{"formula": "rubidium copper protactinium sulfide (RbCu2PaS4)", "sg": "Cmcm", "xc": "an optimally tuned hybrid (PBE-based, with a spin-orbit correction)", "excess of the minimum direct energy gap over Eg as predicted by the optimally tuned hybrid [eV]": 0.23}
{"formula": "magnesium cadmium oxide (Mg2CdO3)", "sg": "P-3m1", "xc": "an optimally tuned hybrid (PBE-based, with a spin-orbit correction)", "excess of the minimum direct energy gap over Eg as predicted by the optimally tuned hybrid [eV]": 0.18}
{"formula": "luzonite-type Ga3AlAs4", "xc": "an optimally tuned hybrid (PBE-based, with a spin-orbit correction)", "excess of the minimum direct energy gap over Eg as predicted by the optimally tuned hybrid [eV]": 0.00}
{"formula": "half-Heusler TaIrSn", "xc": "an optimally tuned hybrid (PBE-based, with a spin-orbit correction)", "excess of the minimum direct energy gap over Eg as predicted by the optimally tuned hybrid [eV]": 0.73}
{"formula": "K2In(HF2)S2", "sg": "C222_1", "xc": "an optimally tuned hybrid (PBE-based, with a spin-orbit correction)", "excess of the minimum direct energy gap over Eg as predicted by the optimally tuned hybrid [eV]": 0.08}
{"formula": "Mg2GeO4", "sg": "Fd-3m", "xc": "an optimally tuned hybrid (PBE-based, with a spin-orbit correction)", "excess of the minimum direct energy gap over Eg as predicted by the optimally tuned hybrid [eV]": 0.00}
{"formula": "thortveitite-type In2Ge2O7", "sg": "C2/m", "xc": "an optimally tuned hybrid (PBE-based, with a spin-orbit correction)", "excess of the minimum direct energy gap over Eg as predicted by the optimally tuned hybrid [eV]": 0.04}
{"formula": "Ca7Mg2Te4Se5", "sg": "Imm2", "xc": "an optimally tuned hybrid (PBE-based, with a spin-orbit correction)", "excess of the minimum direct energy gap over Eg as predicted by the optimally tuned hybrid [eV]": 0.06}
{"formula": "OsAsP", "sg": "Pmn2_1", "xc": "an optimally tuned hybrid (PBE-based, with a spin-orbit correction)", "excess of the minimum direct energy gap over Eg as predicted by the optimally tuned hybrid [eV]": 0.31}
{"formula": "CsAlTe2", "sg": "C2/c", "xc": "an optimally tuned hybrid (PBE-based, with a spin-orbit correction)", "excess of the minimum direct energy gap over Eg as predicted by the optimally tuned hybrid [eV]": 0.00}
{"formula": "Ba2Cu2ThS5", "sg": "C2/m", "xc": "an optimally tuned hybrid (PBE-based, with a spin-orbit correction)", "excess of the minimum direct energy gap over Eg as predicted by the optimally tuned hybrid [eV]": 0.09}
{"formula": "InAsO4", "sg": "Pnma", "xc": "an optimally tuned hybrid (PBE-based, with a spin-orbit correction)", "excess of the minimum direct energy gap over Eg as predicted by the optimally tuned hybrid [eV]": 0.22}
{"formula": "Na2ZnH2Te", "sg": "Pnma", "xc": "an optimally tuned hybrid (PBE-based, with a spin-orbit correction)", "excess of the minimum direct energy gap over Eg as predicted by the optimally tuned hybrid [eV]": 0.33}
{"formula": "Ca2(Se2O5)(SeO3)", "sg": "P-1", "xc": "an optimally tuned hybrid (PBE-based, with a spin-orbit correction)", "excess of the minimum direct energy gap over Eg as predicted by the optimally tuned hybrid [eV]": 0.05}
{"formula": "cadmium beryllium telluride (CdBe4Te5)", "sg": "Cmc2_1", "xc": "an optimally tuned hybrid (PBE-based, with a spin-orbit correction)", "excess of the minimum direct energy gap over Eg as predicted by the optimally tuned hybrid [eV]": 0.32}
{"formula": "strontium zinc arsenide (SrZn2As2)", "sg": "P-3m1", "xc": "an optimally tuned hybrid (PBE-based, with a spin-orbit correction)", "excess of the minimum direct energy gap over Eg as predicted by the optimally tuned hybrid [eV]": 0.00}